AlInO8Sc2Zn2 in Cm / revPBE (remark: doubtful: it includes the strain energy of another functional's geometry) / energy of mixing from ScZnInO4 and ScZnAlO4 in the R3m structure: -10.31 meV/atom